compound & space group & case & method & remark & theoretical band gap [eV] & expt. \\
\hline
Be1 Hg2 S2 Se1 & I-4m2, no. 119 & - & HSE06 hybrid DFT & - & 1.06 & - \\
LiMnPO4 & P-421m & - & r2SCAN0 & not the ground state & 5.90 & - \\
Cu1 La1 O1 Se1 & P4/nmm, no. 129 & - & HSE06 hybrid DFT & - & 2.74 & band gap 2.8 eV (direct) \\
C1 Si1 & P3m1, no. 156 & - & GW (G0W0 from PBEsol) & - & 2.59 & C1 Si1 (α (wurtzite), P63mc): band gap 3.3 eV (indirect) \\
Ge1 Si3 & Pmma, no. 51 & - & SCAN & - & 0.70 & - \\
W2Se3Te & P3m1 & -1% uniaxial strain along [11-20] & optB88-vdW & - & 0.86 & - \\
C6 Si5 Sn1 & Pm, no. 6 & +1.5% biaxial strain in the (001) plane, other dimensions held & PBE0@PBE & - & 2.52 & - \\
KAgBr2 & P-3m1 & +1.5% biaxial strain in the (0001) plane, other dimensions held & HSE06@PBE & - & 3.54 & - \\
Cd2 Mg1 S5 Zn2 & R3m, no. 160 & at 4 GPa & DFT (PBE) & - & 1.67 & - \\
Li2FeCoO4 & C2/m & - & r2SCAN meta-GGA & - & 0.58 & - \\
Al1 O3 Sc1 & Pm-3m, no. 221 & - & HSE06 hybrid DFT & - & 2.87 & - \\
Ge1 Si9 & R3m, no. 160 & - & AM05 & - & 0.51 & - \\
CsCaBr3 & Pm-3m & on the lattice of CsPbBr3 & PBEsol+D3(BJ) & - & 3.89 & - \\
8H-ZnS & P63mc, no. 186 & - & PBE0@PBE & - & 4.17 & band gap 3.83 eV (8H) \\
Mo1 S2 & - & atomically thin sheet, +4% biaxial strain in its plane & HSE06 hybrid DFT & - & 1.44 & - \\
Al3 As2 P1 & I-4m2, no. 119 & +2.25% uniaxial strain along [100] & GW (G0W0 from PBE) & - & 1.91 & - \\